First-principles data

According to LAK on r²SCAN geometries, F-43m GaP containing 7.7×10²⁰ cm⁻³ of S_P defects (3.12% of P sites) (periodically repeated neutral dopants, lattice constants fixed at the undoped r2SCAN values, no SOC) (remark: not checked against measurements) has a valence-band shift ΔE_v relative to the undoped crystal, aligned at the host cores of -0.070 eV, a Bloch character retained by the valence band edge of 98 %, an atom-projected weight of S at the valence band edge E_V of 1.3 %, a change in CBM energy due to doping, with the host atom cores as reference of -0.061 eV, a spectral weight retained by the conduction band edge of 87 % and a S character of the CBM of 4.0 %. At the DFT (PBEsol) level, the band of the in-plane vibration of H bonded to three Ru (the lower in wavenumber of 2 such; one mode per cell) at the reacting site after the step BH3 → BH2* + H* on Ru(0001) (clean) (in-plane cell area of 1.0 nm²) (remark: such values missed their lab check in r2SCAN+rVV10; the product may have lower forms) shows a band position (harmonic approximation) of 730 cm-1. According to HSE06 hybrid DFT, Hg on Si's site in α-quartz SiO2 [P3221] (charge -1, spin 1/2, about C2 symmetry, nucleus: Si with 4 O at 1.59 to 1.63 Å, 3.21 Å from the atom with the most spin, mean of 2 alike) (remark: the isotropic part lacks core polarization) has an isotropic hyperfine interaction with the ²⁹Si nucleus of 7.00 MHz and an axial component b of the ²⁹Si hyperfine tensor (A∥ = a + 2b) of -0.72 MHz. According to r²SCAN+rVV10, a surface O atom (bonded to H and Hf, and to Ga of the adsorbate; 0.1 Å above the adsorbate-free surface's top heavy atom) beside the adsorbed product of the step O-H* + GaEt3 → O-GaEt2* + C2H6 on surface-hydroxylated m-HfO₂(-111) (2.3 OH_t and 2.3 OH_br per nm²) (adsorbate coverage of 0.76 per nm²) (remark: the product may have lower forms) has an oxygen–hydrogen bond length of 0.97 Å, an oxygen–hafnium bond length of 2.13 Å and an O(surface)-Ga(adsorbate) bond distance of 1.97 Å. At the DFT (PBEsol) level, the band of the antisymmetric C-H stretch of CH3 bonded to Al and Rh (2 modes per cell) at the reacting site after the step AlMe3 → AlMe2* + Me* on bare Rh(111) (1.0 nm² cell) (remark: the product may have lower forms) shows an average length of the stretching bonds of 1.110 Å. At the r²SCAN + one-dimensional multiphonon theory with HSE06 coupling level, an As atom occupying a N lattice site in wurtzite aluminum nitride [P6₃mc] (total spin moment of 1 μB in the +1 charge state and 0 μB in the 0 charge state) (remark: from an extrapolated curve; such values missed their lab check badly, and real capture can be far faster) shows a hole trapping cross-section at 300 K, direct multiphonon mechanism, trap charge 0 before capture of 2.3e-14 cm². According to binary-encounter-Bethe (BEB) theory on G0W0 levels//ωB97X-D3(BJ), gaseous BH2(OEt) (name: ethoxyborane) (remark: not checked against measurements) has a total electron-impact ionization cross section at 100 eV of 9.64 Å², a total electron-impact ionization cross section at 200 eV of 7.77 Å², a total electron-impact ionization cross section at 500 eV of 4.61 Å² and a total electron-impact ionization cross section at 1000 eV of 2.81 Å². At the PBEsol on r²SCAN geometries level, Ta migration by the vacancy mechanism in RuAl [Pm-3m] (starting from Ta on Ru's site and a vacancy of Ru, whose lowest pair has Ta moved to Al's site, rich limits set by the pure elements or spontaneous vacancies, ignoring other compounds) (remark: the same calculation in r2SCAN missed its lab check; an upper bound; diffusion in real samples may be far faster) shows a Q with thermal equilibrium vacancies (Ru-rich limit) of 3.90 eV and a Q with thermal equilibrium vacancies (Al-rich limit) of 2.65 eV. At the r²SCAN+rVV10 level, the Cl adatom on the Se side of free-standing monolayer Janus 2H-WSSe shows a favored charge state with the Fermi energy at the gap centre of -1 e. According to r2SCAN meta-GGA, P substituting for Al at the coincidence interface of RuAl(110) with Ta-terminated WC-type TaN(0001) (substituting on the most compressed Al site, one solute atom per 1.51 nm², matched at 6:10 surface cells, rotated by 24.7°, TaN strained by 1.6% and -0.5%) (remark: not checked against measurements; an idealized interface, with no sites tried inside the TaN) has a solute segregation energy, referenced to a substitutional site in bulk RuAl (negative values favour segregation) of 0.45 eV. According to HSE06+rVV10 on r²SCAN+rVV10 geometries, Ga single atom on defective free-standing 1H-MoTe₂ monolayer with one missing Mo atom (remark: the same calculation in r2SCAN+rVV10 missed its lab check) has an E_bind at the most favourable binding site, free-atom reference, positive when bound of 4.32 eV and an energy relative to an adatom on the pristine sheet at its deepest site of -2.68 eV. At the DFT (PBEsol) level, the band of the N-C stretch of CH2 bonded to C and N (mixed with the N-C stretch of CH3 bonded to N; the lower in wavenumber of 2 such; one mode per cell) at the reacting site after the step Ge-H* + Hf(NEtMe)4 → Ge-Hf(NEtMe)3* + HNEtMe on hydrogen-terminated germanium (100)-(2×1) with one hydrogen atom at each end of every dimer (in-plane cell area of 1.3 nm²) (remark: not checked against measurements; the product may have lower forms; rough, from few k-points) shows an absolute IR intensity A per cell (E ∥ surface, both directions summed) of 20 km/mol.